According to r²SCAN, the (110) surface of Cu3AsSeS3 (Cm) (ending in Se over Cu and, on the other side, ending in Cu over S and Cu) has an average surface formation energy of 0.45 J/m² and an average of the principal surface stresses (mean of both faces, tension positive) of -0.3 N/m.

According to DD-RSH-CAM, F on O's site in Ba2Y(CO3)2F3 (Pbcn) (site 8d at 0.09 0.48 0.89) (remark: further charges may be stable) has a transition level (+1/-1) above Ev of 5.96 eV and a transition level (+1/-1) below Ec of 4.17 eV.

At the r2SCAN+rVV10 with HSE06 band edges level, interstitial Se in Mg2TeSe (P3m1) shows a donor level (+1/0) above Ev of 0.52 eV, a donor level (+1/0) below Ec of 2.15 eV, a transition level (0/-2) above Ev of 1.57 eV and a transition level (0/-2) below Ec of 1.10 eV.

According to r2SCAN+rVV10, CaI2 (#164) has an energy per unit area required to peel a layer from the bulk of 10.4 meV/Å², an energy per atom required to isolate a layer from the bulk of 60 meV/atom and a single-layer ionization energy (IE) of 7.02 eV.